Calculated properties

Formula & Space group & Case & Functional & Result \\
\hline
CaNb2O6 & C2/m & (010) surface, 5.7 Å film & r2SCAN+D3(BJ)-ATM & conduction band minimum below the vacuum level 2.95 eV \\
SnGe₈Si₃ & Pmm2, No. 25 & - & DFT-PBEsol & calculated energy separation between the highest filled and lowest empty states 0.055 eV \\
ScPtNiGa & P6₃mc, No. 186 & (101̄0) facet, 7.2 Å thin film & r2SCAN+rVV10 & DOS near E_F (about ±0.2 eV) 0.543 states/eV per atom \\
Cu₂GeSSe₂ & Cm, No. 8 & - & DFT-PBEsol & volume 20.2 Å3/atom \\